Simulation summary

Within HSE06, Li on Mg's site in Cu2MgSiSe2S2 (space group Fmm2) is found to have a transition level above valence band (0/-1) of 0.14 eV and a transition level below conduction band (0/-1) of 2.27 eV.
Within r²SCAN+rVV10, the (010) surface of MgCdTe2 (space group Pmn21) (ending in MgTe over MgTe, from the bulk band edges) is found to have an ionization potential of 5.8 eV.
F on S's site in CuScS2 (space group P3m1) (site 1a at 0 0 0.62, in the growth that favours it most) was studied in r²SCAN with HSE06 band edges, where its formation energy with Fermi level in mid gap equals 1.36 eV.
A vacant O site (Va(O)) in orthorhombic scandium tungstate (crystallographic site 8d, x/a = 0.24, y/b = 0.32, z/c = 0.49) was studied in HSE06, where its transition level above valence band (+2/+1) equals 3.54 eV, its transition level below conduction band (+2/+1) equals 2.21 eV, its transition level above valence band (+1/0) equals 3.74 eV and its transition level below conduction band (+1/0) equals 2.01 eV.